According to optPBE-vdW, the (1 0 0) surface plane of Au$_{7}$InGe$_{2}$ (I4/mmm, tetragonal) (thickness t = 8.7 Å) (remark: doubtful: it includes the strain energy of another functional's geometry) has a surface formation energy of 0.53 J/m².